Task: estimate the r2SCAN meta-GGA result for tetragonal Mg2HfSn (P4/mmm, tetragonal).
Answer: plasma frequency ω_p 5.07 eV, root-mean-square Fermi velocity 7.10 ×10⁵ m/s, resistivity–mean free path product (ρλ) 14.8 ×10⁻¹⁶ Ω m², minimum plasma frequency 4.58 eV, largest intraband plasma frequency 5.30 eV and resistivity × MFP along the best axis 14.1 ×10⁻¹⁶ Ω m²

Task: estimate the r2SCAN meta-GGA result for tetragonal BaSrAu2 (P4/mmm, tetragonal).
Answer: plasma frequency ω_p 4.78 eV, root-mean-square Fermi velocity 6.19 ×10⁵ m/s, resistivity–mean free path product (ρλ) 14.1 ×10⁻¹⁶ Ω m², minimum plasma frequency 4.71 eV, largest intraband plasma frequency 4.92 eV and resistivity × MFP along the best axis 13.9 ×10⁻¹⁶ Ω m²

Task: estimate the r2SCAN meta-GGA result for triclinic Er4Pt9Al24 (P-1, triclinic).
Answer: plasma frequency ω_p 3.30 eV, root-mean-square Fermi velocity 6.26 ×10⁵ m/s, resistivity–mean free path product (ρλ) 29.9 ×10⁻¹⁶ Ω m², minimum plasma frequency 2.05 eV, largest intraband plasma frequency 3.83 eV and resistivity × MFP along the best axis 23.2 ×10⁻¹⁶ Ω m²

Q: What does r2SCAN meta-GGA give for trigonal SrYPt2Ga2 (P-3m1, trigonal)?
A: The plasma frequency ω_p is 5.07 eV, the root-mean-square Fermi velocity is 6.30 ×10⁵ m/s, the resistivity–mean free path product (ρλ) is 13.2 ×10⁻¹⁶ Ω m², the minimum plasma frequency is 2.81 eV, the largest intraband plasma frequency is 5.89 eV and the resistivity × MFP along the best axis is 10.3 ×10⁻¹⁶ Ω m².

Q: What does r²SCAN+rVV10 give for rhombohedral Y8ZnTe4S3 (R-3m, rhombohedral)?
A: The plasma frequency ω_p is 2.46 eV, the root-mean-square Fermi velocity is 3.06 ×10⁵ m/s, the resistivity–mean free path product (ρλ) is 28.4 ×10⁻¹⁶ Ω m², the minimum plasma frequency is 1.97 eV, the largest intraband plasma frequency is 2.67 eV and the resistivity × MFP along the best axis is 24.3 ×10⁻¹⁶ Ω m².

Task: estimate the r2SCAN meta-GGA result for hexagonal LaCo6Ge4 (P-6m2, hexagonal).
Answer: plasma frequency ω_p 1.28 eV, root-mean-square Fermi velocity 1.38 ×10⁵ m/s, resistivity–mean free path product (ρλ) 45.4 ×10⁻¹⁶ Ω m², minimum plasma frequency 1.19 eV, largest intraband plasma frequency 1.45 eV and resistivity × MFP along the best axis 40.2 ×10⁻¹⁶ Ω m²

Q: What does r2SCAN meta-GGA give for tetragonal Mg2Rh2Al (P4/mbm, tetragonal)?
A: The plasma frequency ω_p is 4.32 eV, the root-mean-square Fermi velocity is 7.13 ×10⁵ m/s, the resistivity–mean free path product (ρλ) is 20.8 ×10⁻¹⁶ Ω m², the minimum plasma frequency is 2.76 eV, the largest intraband plasma frequency is 6.39 eV and the resistivity × MFP along the best axis is 10.2 ×10⁻¹⁶ Ω m².

Q: What does r2SCAN meta-GGA give for YTa2CrC4 (Cmcm)?
A: The plasma frequency ω_p is 3.13 eV, the root-mean-square Fermi velocity is 4.29 ×10⁵ m/s, the resistivity–mean free path product (ρλ) is 23.6 ×10⁻¹⁶ Ω m², the minimum plasma frequency is 1.95 eV, the largest intraband plasma frequency is 3.95 eV and the resistivity × MFP along the best axis is 14.8 ×10⁻¹⁶ Ω m².

Task: estimate the r²SCAN+rVV10 result for triclinic CdP15 (P-1, triclinic).
Answer: plasma frequency ω_p 1.12 eV, root-mean-square Fermi velocity 1.84 ×10⁵ m/s, resistivity–mean free path product (ρλ) 83.0 ×10⁻¹⁶ Ω m², minimum plasma frequency 0.89 eV, largest intraband plasma frequency 1.35 eV and resistivity × MFP along the best axis 64.1 ×10⁻¹⁶ Ω m²

Q: What does r2SCAN meta-GGA give for monoclinic EuHAsO4 (P2/c, monoclinic)?
A: The plasma frequency ω_p is 0.67 eV, the root-mean-square Fermi velocity is 1.41 ×10⁵ m/s, the resistivity–mean free path product (ρλ) is 359 ×10⁻¹⁶ Ω m², the minimum plasma frequency is 0.63 eV, the largest intraband plasma frequency is 0.70 eV and the resistivity × MFP along the best axis is 330 ×10⁻¹⁶ Ω m².

Task: estimate the r2SCAN meta-GGA result for Mg2PdCuGa4 (Amm2).
Answer: plasma frequency ω_p 5.74 eV, root-mean-square Fermi velocity 9.53 ×10⁵ m/s, resistivity–mean free path product (ρλ) 15.0 ×10⁻¹⁶ Ω m², minimum plasma frequency 4.68 eV, largest intraband plasma frequency 7.00 eV and resistivity × MFP along the best axis 10.6 ×10⁻¹⁶ Ω m²

Task: estimate the r2SCAN meta-GGA result for Hf2FeRh (Fm-3m).
Answer: plasma frequency ω_p 4.27 eV, root-mean-square Fermi velocity 5.04 ×10⁵ m/s and resistivity–mean free path product (ρλ) 14.2 ×10⁻¹⁶ Ω m²

Task: estimate the r²SCAN+rVV10 result for cubic Np3Te4 (I-43d, cubic).
Answer: plasma frequency ω_p 1.26 eV, root-mean-square Fermi velocity 1.80 ×10⁵ m/s, resistivity–mean free path product (ρλ) 59.3 ×10⁻¹⁶ Ω m² and current spin polarisation P 100 %

Task: estimate the r²SCAN+rVV10 result for monoclinic Y4Sb2PSe (P2/m, monoclinic).
Answer: plasma frequency ω_p 3.66 eV, root-mean-square Fermi velocity 7.56 ×10⁵ m/s, resistivity–mean free path product (ρλ) 27.9 ×10⁻¹⁶ Ω m², minimum plasma frequency 3.60 eV, largest intraband plasma frequency 3.72 eV and resistivity × MFP along the best axis 27.4 ×10⁻¹⁶ Ω m²

Task: estimate the r2SCAN meta-GGA result for La5Rh3Al2 (I213).
Answer: plasma frequency ω_p 1.72 eV, root-mean-square Fermi velocity 1.71 ×10⁵ m/s, resistivity–mean free path product (ρλ) 31.1 ×10⁻¹⁶ Ω m² and current spin polarisation P 10 %

Task: estimate the r2SCAN meta-GGA result for orthorhombic Yb2Pd3Ge5 (Ibam, orthorhombic).
Answer: plasma frequency ω_p 2.92 eV, root-mean-square Fermi velocity 3.65 ×10⁵ m/s, resistivity–mean free path product (ρλ) 22.6 ×10⁻¹⁶ Ω m², minimum plasma frequency 2.76 eV, largest intraband plasma frequency 3.13 eV and resistivity × MFP along the best axis 20.0 ×10⁻¹⁶ Ω m²

Task: estimate the r2SCAN meta-GGA result for tetragonal BaLaSn (I4/mmm, tetragonal).
Answer: plasma frequency ω_p 1.92 eV, root-mean-square Fermi velocity 3.49 ×10⁵ m/s, resistivity–mean free path product (ρλ) 49.6 ×10⁻¹⁶ Ω m², minimum plasma frequency 0.39 eV, largest intraband plasma frequency 2.33 eV and resistivity × MFP along the best axis 33.7 ×10⁻¹⁶ Ω m²

Task: estimate the r2SCAN meta-GGA result for monoclinic La4PtS7 (C2/m, monoclinic).
Answer: plasma frequency ω_p 2.13 eV, root-mean-square Fermi velocity 4.56 ×10⁵ m/s, resistivity–mean free path product (ρλ) 63.4 ×10⁻¹⁶ Ω m², minimum plasma frequency 0.14 eV, largest intraband plasma frequency 3.69 eV and resistivity × MFP along the best axis 21.5 ×10⁻¹⁶ Ω m²

Task: estimate the r2SCAN meta-GGA result for rhombohedral SrCa2MgAg4 (R-3m, rhombohedral).
Answer: plasma frequency ω_p 4.28 eV, root-mean-square Fermi velocity 5.67 ×10⁵ m/s, resistivity–mean free path product (ρλ) 16.9 ×10⁻¹⁶ Ω m², minimum plasma frequency 4.06 eV, largest intraband plasma frequency 4.38 eV and resistivity × MFP along the best axis 15.9 ×10⁻¹⁶ Ω m²

Q: What does r2SCAN meta-GGA give for tetragonal BaPd2GaSn (P4/nmm, tetragonal)?
A: The plasma frequency ω_p is 4.12 eV, the root-mean-square Fermi velocity is 4.93 ×10⁵ m/s, the resistivity–mean free path product (ρλ) is 15.4 ×10⁻¹⁶ Ω m², the minimum plasma frequency is 3.23 eV, the largest intraband plasma frequency is 4.50 eV and the resistivity × MFP along the best axis is 12.5 ×10⁻¹⁶ Ω m².

Q: What does r2SCAN meta-GGA give for Pd2ZnBi (P4/mmm)?
A: The plasma frequency ω_p is 5.94 eV, the root-mean-square Fermi velocity is 8.22 ×10⁵ m/s, the resistivity–mean free path product (ρλ) is 12.3 ×10⁻¹⁶ Ω m², the minimum plasma frequency is 5.07 eV, the largest intraband plasma frequency is 6.33 eV and the resistivity × MFP along the best axis is 11.0 ×10⁻¹⁶ Ω m².

Task: estimate the r2SCAN meta-GGA result for monoclinic Sr3CuGa3 (C2/m, monoclinic).
Answer: plasma frequency ω_p 3.01 eV, root-mean-square Fermi velocity 3.74 ×10⁵ m/s, resistivity–mean free path product (ρλ) 23.3 ×10⁻¹⁶ Ω m², minimum plasma frequency 1.61 eV, largest intraband plasma frequency 4.26 eV and resistivity × MFP along the best axis 11.9 ×10⁻¹⁶ Ω m²

Q: What does r2SCAN meta-GGA give for cubic Sc3SeS3 (I4132, cubic)?
A: The plasma frequency ω_p is 2.54 eV, the root-mean-square Fermi velocity is 3.71 ×10⁵ m/s and the resistivity–mean free path product (ρλ) is 30.1 ×10⁻¹⁶ Ω m².

Q: What does r2SCAN meta-GGA give for hexagonal GdZnIn (P63/mmc, hexagonal)?
A: The plasma frequency ω_p is 4.19 eV, the root-mean-square Fermi velocity is 5.95 ×10⁵ m/s, the resistivity–mean free path product (ρλ) is 17.5 ×10⁻¹⁶ Ω m², the minimum plasma frequency is 3.52 eV, the largest intraband plasma frequency is 5.28 eV and the resistivity × MFP along the best axis is 11.7 ×10⁻¹⁶ Ω m².